zinc-blende GaP in F-43m, no. 216, Sb incorporated on the Ga sublattice, charge -1, spin 1/2, about C3v symmetry, nucleus: P with 3 Ga at 2.33 to 2.34 Å, 2.99 Å from the atom with the most spin
functional: PBEsol on HSE06 geometries
remark: the isotropic part lacks core polarization; in a test radical the isotropic part was over 25% off the all-electron value
A_iso(³¹P): 448 MHz
³¹P anisotropic hyperfine coupling constant b (A∥ = a + 2b): 26.0 MHz

zinc-blende InP in F-43m, no. 216, complex of P on the In site and P on the In site, charge +1, spin 1/2, about C1 symmetry, nucleus: P with 1 P at 2.23 Å and 3 In at 2.59 to 2.64 Å, 4.1 Å from the atom with the most spin
functional: DD-PBE0 on HSE06 geometries
remark: this charge is never the stable one; the isotropic part lacks core polarization
A_iso(³¹P): 87.0 MHz
³¹P anisotropic hyperfine coupling constant b (A∥ = a + 2b): 19.5 MHz